Calculated properties

With PET-MAD-S 1.6+D3(BJ) (machine-learned potential), we obtain for Ga3AlRb4Si2Ge2 in Imm2 (+0.8% uniaxial strain along [001]) a volume of 29 Å³/atom.
Calculations on Hg2Mg2Se3Te in P3m1 with DFT-LDA yield an E_form of -0.6 eV per atom.
Calculations on Al3Pd2Y in P6/mmm with r²SCAN+SOC yield a density of states within about 0.2 eV of the Fermi energy of 0.397 states/eV per atom.
Calculations on Cd2MgS3 in Immm (+3% shear strain between [010] and [001]) with HSE06 hybrid DFT yield a theoretical VBM–CBM gap of 1.6 eV.